Calculated properties

AuBTe2 (I-42d) | HSE06+D3 | static ε$_r$ 13.8
Ag$_2$CdTiTe$_4$ (I$\bar{4}$2m, tetragonal), temperature: 300, bands: hse06, carriers: holes, doping: 19 | phonons at Γ and the response to a field (r2SCAN) | total (electronic + ionic) dielectric constant passed to AMSET 14.6 | effective polar optical phonon energy 15 meV
CsAgSnTe$_3$ (C2/c, monoclinic) | r2SCAN+rVV10 | magnetic moment 0.00 μB per atom
Co1 Ni1 Pt1 Si6 (Imm2, #44), spin-orbit: if heavy | the Boltzmann equation for a metal (r2SCAN, scaled by Ziman's formula, with PBEsol's spin-orbit correction) | electrical resistivity due to phonon scattering at 77 K in the Ziman approximation, using r2SCAN with any correction for spin-orbit interaction 1.01 μΩ-cm
Ti$_2$VWC$_4$ (I$\bar{4}$m2, tetragonal) | r2SCAN (remark: the magnetic order is undecided) | highest magnetic moment on any atom 0.36 μ_B | μ_0M_s 0.00 T | abs(P(E$_F$)) 0.00 % | energetic preference for ferromagnetism over the lowest-lying alternative ordering -2 meV per magnetic atom
CaAlSi (112) surface (Pnma, orthorhombic) | r2SCAN | E$_{surf}$ 0.73 J m⁻²
Ta2VO6 (Pbcn), temperature: 300 | Boltzmann equation in PET-OMat, on a structure that the potential relaxed and DFT didn't | directionally averaged lattice contribution to the thermal conductivity at 300 K (MLFF + BTE) 6.91 W m-1 K-1 | average isotopically pure lattice thermal conductivity at 300 K (BTE, machine-learning potential) 6.91 W m-1 K-1 | avg. phonon linewidth/frequency (300 K, BTE, ML potential) 1.47 % | MLIP-BTE fraction of phonon thermal conductivity arising from intermode tunneling at 300 K 5.64 % | fractional four-phonon scattering rate Γ$_4$/Γ$_{tot}$ of heat-carrying phonons at 300 K from the Boltzmann transport equation (BTE) using an ML interatomic potential 3.2 % | phonon mean free path at 50% cumulative lattice thermal conductivity at 300 K (BTE, machine-learning potential) 54.8 nm
AlTiSbO$_6$ (P4$_2$nm, tetragonal), temperature: 300 | r2SCAN | lattice thermal conductivity along the c axis at 300 K (BTE, r2SCAN) 15.84 W m-1 K-1